Compound; Case; Theory; Remark; Lower limit of log10 r_uptake(W(110)) − log10 r_uptake(Si3N4) at 350 °C; Upper limit of the common logarithm of the uptake rate on W(110) divided by that on Si3N4, 350 °C
clean W(110) vs. a-Si3N4 bearing 4.3 NH2/nm² and 4.3 NH/nm²; "initial uptake of Mo(CO)6 after the inhibitor iodoethane (100 Pa; a full layer wherever it stays), precursor at 10 Pa"; transition-state theory on rev-vdW-DF2//r2SCAN+rVV10 (no better than guessing on published processes); "this method missed its lab check on sticking probabilities; first steps on ideal surfaces, not a film's selectivity; one patch of a glass that a learned potential made; the limits are for a further step that takes 1 s or no time; the slab has a lower form; this approach missed its lab check on selectivity; uptake on W(110) is rough"; -1.3; 1.1